{"compound": "AB-type thermal ALD of Rh on Rh(111) (A = [RhCl(PF3)2]2, B = N2O)", "system": "doses: 10 Pa for 2 s then 100 Pa for 10 s, with 5 s purges", "method": "a mean-field microkinetic model on optB88-vdW//rev-vdW-DF2 (worse than guessing on published processes)", "remark": "this model missed its lab check; no growth of Rh, with solid RhO2 favoured; that may be false, as this functional puts deposition too far uphill", "net Rh growth per cycle (300 °C) [atoms/nm²]": 0.00, "net Rh growth per cycle (400 °C) [atoms/nm²]": 0.00}